Compound, Space group, System, Method, Remark, Result
Si dangling bond back-bonded to three C atoms near the interface of SiO2 on the polar faces of 4H-SiC (model 2), -, "0.8 Å inside 4H-SiC from interface 1, SiO2/4H-SiC on the (0001) Si face", DFT-r2SCAN, one site in one model; shallow levels aren't counted, equilibrium charge state for EF = E_VBM of 4H-SiC 1 e; stable charge state for EF at the 4H-SiC conduction band minimum -1 e
the gas-phase reaction HN(CH3)2 + SiH(OSiH3)3 → H2 + Si(OSiH3)3(N(CH3)2), -, second reactant: a molecular model of a hydride; surface modeled: silica, ωB97M-V//ωB97X-D3(BJ), -, κ_Eck at 100 °C for the highest-lying TS 1.5; κ_Eck at 200 °C for the highest-lying TS 1.3; κ_Eck at 300 °C for the highest-lying TS 1.2; κ_Eck at 400 °C for the highest-lying TS 1.1
cubic RuTi, "Pm-3m, no. 221", "neutral titanium vacancy, Ti chemical potential set to that of the pure element", r²SCAN+rVV10 on rescaled r²SCAN geometries, not checked against measurements, formation energy E_f 4.02 eV
"dissociative (e,2e) ionization of gas-phase MoCl4(NH2) to NH2⁺ and neutral MoCl4", -, -, ωB97M-V//ωB97X-D3(BJ), not checked against measurements, thermochemical threshold at 0 K 13.15 eV
TiSi2, Cmcm, "F trapped at a vacancy of Si, the lowest of the inequivalent Si sites, F next to 3 Ti and 3 Si, including the vacancy's formation, F taken from HF with release of H2, removed Si referred to the pure element", PBEsol on rescaled r²SCAN geometries, not checked against measurements, E_sol (no ZPE) 2.03 eV; E_sol incl. r2SCAN ZPE 1.97 eV
a-SiO2 with a surface OH coverage of 4.1 per nm², -, "reaction O-H* + Hf(MeCp)2Me(OMe) → O-Hf(MeCp)2Me* + MeOH (Hf(MeCp)2Me(OMe) = methoxo(methyl)bis(methylcyclopentadienyl)hafnium) at a full inhibitor layer of butylphosphonic acid (bound by BuPO3H2 + OH* → PC4H10O3* + H2O; 3.4 per nm²), in-plane cell area 1.45 nm²", HSE06-D3(BJ)//r²SCAN+rVV10, not checked against measurements; a higher saddle may lie on the way; a spectator ligand has slipped on or left its metal; an unconfirmed saddle; one patch of a glass that a learned potential made; the slab has a lower form, "apparent activation energy relative to the separated reactants 2.40 eV; reaction barrier from the adsorbed state 3.45 eV; change in transition-state energy on inhibition, inhibited minus uninhibited, most favourable site on each surface 3.35 eV"
amorphous In-Ga-Zn oxide (In:Ga:Zn = 1:4:1), -, "O atom (bonded to 1 In and 2 Ga; 3.10 Å from the defect) at an O vacancy (charge 0; the missing O was bonded to 3 Ga; nearest metals Ga at 1.5 Å, Ga at 1.7 Å, Ga at 2.3 Å, Ga at 3.1 Å and Zn at 3.1 Å)", DFT-r2SCAN, such values missed their lab check; a learned potential made the glass, ¹⁷O QCC (C_Q) 5.66 MHz; electric field gradient asymmetry parameter 0.62
the reaction CH3C(CH)(CH3)NH2* → CH3C(C)(CH3)NH2* + H* on Mo(110), -, -, harmonic transition-state theory on optB88-vdW//rev-vdW-DF2, the same calculation in rev-vdW-DF2 missed its lab check on barriers, "log10 of the forward rate constant in s⁻¹ at 200 °C 9.2; log10 of the forward rate constant in s⁻¹ at 300 °C 9.9; log10 of the forward rate constant in s⁻¹ at 400 °C 10.4; log10 of the reverse rate coefficient in s⁻¹ per surface site at 300 °C, for unit coverages of the reacting species 4.7"
gaseous Fe(PF3)2⁻, -, "quartet, anion of: bis(trifluorophosphine)iron", r²SCAN-D4//ωB97X-D3(BJ), "the doublet is spin-contaminated, so the true gap may differ much", ΔE_elec (doublet − quartet) 0.32 eV
clean Cu(100), -, "ordered monolayer of the sulfonic acid C18H38O3S (R-SO3H → RSO3* + ½ H2, R = octadecyl), grafting density 4.51 molecules/nm², 2 per simulation cell", r²SCAN+rVV10 on rev-vdW-DF2 geometries, this kind of calculation missed its lab check; such changes were mostly too negative, change in work function after coating (Δφ) -1.20 eV
dissociative electron capture by gaseous WH2Cl4 to give WH2Cl3 + Cl⁻, -, -, CCSD(T)//ωB97X-D3(BJ), not checked against measurements; a structure keeps a stray imaginary mode, thermochemical threshold at 0 K -0.86 eV
product complex of the gas-phase protolysis Mo(N(CH3)2)4 + HCl → Mo(N(CH3)2)3Cl + HN(CH3)2, -, total electron spin 0, ωB97X-D3(BJ), -, S − S(separated reactants) at 298 K and 1 bar -144.3 J/(mol K); net Hirshfeld charge on the first reactant moiety 0.21 e
Ga dangling bond (two As and one O neighbours) near the interface of Al2O3 on Ga-terminated GaAs(001), -, "0.8 Å into the GaAs from interface 1, the upper cation-terminated (001) face of GaAs against Al2O3, total charge 0, reaction: Ga-H + H′2 → Ga-H′ + HH′", r²SCAN+rVV10, one path at one site in one model; a doubtful saddle; no saddle lies above both ends; not checked against measurements, reverse reaction barrier 1.02 eV
SiH3N(CH3)2 on the Ni/Si-terminated NiSi(111) surface at an initial Si adatom coverage of 2.6 nm⁻², -, slab cell with a surface area of 1.16 nm², RPBE//rev-vdW-DF2, the same calculation in rev-vdW-DF2 missed its lab check on clean surfaces, energy of adsorption (negative = exothermic) 0.10 eV
AlN, -, "hydrogen interstitial next to the aluminum vacancy, charge +1, spin 3/2, about Cs symmetry, nucleus: Al with 4 N at 1.87 to 1.89 Å, 1.89 Å from the atom with the most spin", DD-PBE0 on HSE06 geometries, a state with opposed spins is lower; the ground state is unsure; the isotropic part lacks core polarization, ²⁷Al isotropic hyperfine coupling constant -9.50 MHz; ²⁷Al anisotropic hyperfine constant b (A∥ = a + 2b) 0.38 MHz
the gas-phase dissociative ionization e⁻ + FeCpCl → FeCp + Cl⁺ + 2 e⁻, -, -, r²SCAN-D4//ωB97X-D3(BJ), not checked against measurements; a ground state's spin is unsure, thermochemical threshold at 0 K 17.82 eV
gas-phase electron-impact dissociative ionization S2F2 + e⁻ → F⁺ + SSF + 2e⁻, -, parent molecule: disulfur difluoride, ωB97M-V//ωB97X-D3(BJ), not checked against measurements, thermochemical threshold at 0 K 20.66 eV
Si-O bond-breaking step in PSG wet etching by aqueous HF (cluster model SiF3-OPO(OH)2), -, "3 additional explicit H₂O, etchant at 1 mol L⁻¹, alternative pathway (associative) rather than the lowest found", LC-ωPBE-D3(BJ)/SMD//B3LYP-D4, "this method missed its lab check; rough, as a constrained structure stands in for a saddle; a structure keeps a stray imaginary mode", Δ‡G at 25 °C (greatest increase from the reactants or any preceding local minimum) 38.7 kJ mol⁻¹
gas-phase reaction Mo(EtCp)2H2 + NH3 → Mo(EtCp)H2(NH2) + EtCpH, -, -, r²SCAN-D4//PBE0-D3(BJ), not checked against measurements; the saddle lies below the separated products; the barrier from the reactants' complex may be much higher, "one-step enthalpic barrier at 298 K, measured from the isolated reactants 166.7 kJ mol⁻¹"
amorphous SiC:H dielectric whose H atomic fraction is 42% (represented by Si40C44H60), -, "reaction Si-H + H2 → Si-H + H2 of one molecule with one Si-H bond, attack at a single representative 1.48 Å bond, on a four-coordinate Si with H at 1.48 Å and C at 1.84, 1.88 and 1.95 Å, departing H bound to 1 Si", r²SCAN on r²SCAN+rVV10 geometries, "the same calculation in r2SCAN+rVV10 missed its lab check on reaction energies; the glass is a bond-switching model; an exchange, so it measures only a rearrangement of the glass", "reaction energy (relative to the gas-phase molecule and pristine glass, by-product in the gas phase, negative if exothermic) 0.00 eV"
zinc blende BN, -, "F_i diffusion, path: the lowest for long-range travel, charge -1", DFT-PBEsol, depends on the cell's size; not checked against measurements, "migration energy barrier 1.28 eV; activation volume for migration (positive when the barrier increases with pressure) 1.5 Å^3; strain derivative of the migration barrier for biaxial strain in the (001) plane (tensile positive), minimum over orientations -71 meV/%; rate of change of the diffusion barrier with equibiaxial tensile strain in the (001) plane, highest value over orientations -51 meV/%; minimum strain derivative of the migration barrier over orientations, uniaxial stress along [110] (tensile strain positive) -261 meV/%; maximum strain derivative of the migration barrier over orientations, uniaxial stress along [110] (tensile strain positive) 189 meV/%"
fluorine-passivated Si(111) surface with one F per outermost Si atom, -, "Hf atom (in Cl3Hf; bonded to 3 Cl, and to 2 F of the surface) of reacted HfCl4 (split into Cl3FHf (with F from the slab, on F) and Cl (on Si)), at a coverage of 0.87/nm²", r²SCAN on r²SCAN+rVV10 geometries, an idealized termination; other products may be lower, "initial-state Bader charge of Hf (no core hole) 2.44 e; final-state Bader charge of Hf, including the core-hole charge 2.49 e; adsorbate Bader electron gain in the core-hole state (overstates charge transfer) 0.23"
hexagonal wurtzite Al0.67Sc0.33N with a cation-site Si fraction of 2.08% and an anion-site C fraction of 2.08%, -, "fully relaxed, single Al31Sc16SiCN47 SQS", DFT-PBEsol, the same calculation in r2SCAN+rVV10 missed its lab check, electromechanical coupling coefficient k_t² 23.8 %
amorphous In-Zn mixed oxide with a molar In-to-Zn ratio of 1:3, -, "Zn atom (bonded to 4 O; 3.82 Å from the defect) at interstitial H (charge -1; as H on metal; nearest metals Zn at 1.7 Å, In at 1.9 Å, Zn at 2.6 Å, Zn at 2.8 Å and Zn at 3.2 Å)", HSE06 on r²SCAN geometries, such values missed their lab check; a learned potential made the glass; usually not the lowest form at this charge, ⁶⁷Zn NQCC (C_Q) 33.5 MHz